Computed values

compound & system & method & remark & segregation energy from its most stable site in bulk Ru (negative if bound) (most stable site) [eV] \\
\hline
Al at the (10-13)[1-210] symmetric tilt grain boundary in hcp Ru & 1.5 solute atoms per nm² & DFT-PBEsol & the same calculation in r2SCAN missed its lab check & -0.55 \\